r2SCAN+rVV10 run on hydroxylated (-111) surface of monoclinic HfO2 with 2.3 terminal OH/nm² and 2.3 bridging OH/nm², band of the skeletal bend at Hf bonded to five O (mixed with the Hf-O stretch of O bonded to C and two Hf; 2 modes per cell) at the reacting site after the step O-H* + Hf(OMe)4 → O-Hf(OMe)3* + MeOH, 1.3 nm² cell (remark: such values missed their lab check in r2SCAN+rVV10; the product may have lower forms; less sure, as it couples to atoms that were held) finished: minimum harmonic wavenumber among the band's modes = 326 cm-1, harmonic vibrational frequency of the band's highest mode = 345 cm-1, harmonic wavenumber for polarization perpendicular to the surface = 334 cm-1
r2SCAN+rVV10 run on Q³ α-cristobalite SiO2(101) surface (4.9 SiOH nm⁻²), band of the rock of CH3 bonded to Si (mixed with the antisymmetric Si-C stretch of CH3 bonded to Si; the 2nd highest in wavenumber of 3 such; 2 modes per cell) at the reacting site before the step O-SiMe3* + SiH(NMe2)3 → O-SiH(NMe2)2* + SiMe3(NMe2) (earlier: SiMe3(NMe2) binds at O-H and loses NMe2 as HNMe2), 1.6 nm² cell (remark: such values missed their lab check in r2SCAN+rVV10) finished: minimum harmonic wavenumber among the band's modes = 758 cm-1, harmonic vibrational frequency of the band's highest mode = 767 cm-1
r2SCAN+rVV10 run on β-Si3N4(0001) with 6.0 NH2 and 6.0 NH per nm², band of the bend of NH bonded to two Si (the lower in wavenumber of 2 such; 3 modes per cell) at the reacting site before the step N-H* + HfBr4 → N-HfBr3* + HBr, 1.5 nm² cell (remark: such values missed their lab check in r2SCAN+rVV10) finished: minimum harmonic wavenumber among the band's modes = 771 cm-1, harmonic vibrational frequency of the band's highest mode = 785 cm-1
r2SCAN+rVV10 run on otherwise H-covered Si(110), band of the Si-H stretch of SiH2 bonded to C and Ge (2 modes per cell) at the reacting site after the step SiH3CH3(g) → SiH2CH3* + H* (at two bonded surface atoms (bare Ge and bare Ge)), 1.3 nm² cell (remark: the product may have lower forms) finished: minimum harmonic wavenumber among the band's modes = 2191 cm-1, harmonic vibrational frequency of the band's highest mode = 2221 cm-1
r2SCAN+rVV10 run on amorphous InGaZnO4 with 6.9 OH per nm², band of the umbrella of CH3 bonded to C (mixed with the wag of CH2 bonded to C and N; 2 modes per cell) at the reacting site before the step O-H* + O-SiH2(NEt2)* → (O)2SiH2* + HNEt2 (earlier: SiH2(NEt2)2 binds at O-H and loses NEt2 as HNEt2), 1.2 nm² cell (remark: such values missed their lab check in r2SCAN+rVV10; one small patch, and a learned potential made the glass) finished: minimum harmonic wavenumber among the band's modes = 1384 cm-1, harmonic vibrational frequency of the band's highest mode = 1391 cm-1
r2SCAN+rVV10 run on clean Ir(111), band of the scissor of CH2 bonded to C and Ir (2 modes per cell) at the reacting site after the step ZnEt* → Zn* + Et* (earlier: ZnEt2 dissociates at its bond to Et), 1.0 nm² cell (remark: such values missed their lab check in r2SCAN+rVV10; noisy force constants; the product may have lower forms) finished: minimum harmonic wavenumber among the band's modes = 1416 cm-1, harmonic vibrational frequency of the band's highest mode = 1427 cm-1
r2SCAN+rVV10 run on clean W(110), band of the bend of CH bonded to two C and two W (mixed with the bend of CH bonded to two C and W; C-C stretch of CH bonded to two C and W; the 3rd highest in wavenumber of 5 such; 2 modes per cell) at the reacting site after the step RuCp2 → Ru(C5H5)* + C5H5*, 1.1 nm² cell (remark: such values missed their lab check in r2SCAN+rVV10; the product may have lower forms) finished: minimum harmonic wavenumber among the band's modes = 896 cm-1, harmonic vibrational frequency of the band's highest mode = 905 cm-1
r2SCAN+rVV10 run on bare InAs(110), band of the antisymmetric deformation of CH3 bonded to N (3 modes per cell) at the reacting site after the step SiMe3(NMe2) → SiMe3* + NMe2*, 1.6 nm² cell (remark: the product may have lower forms) finished: minimum harmonic wavenumber among the band's modes = 1461 cm-1, harmonic vibrational frequency of the band's highest mode = 1497 cm-1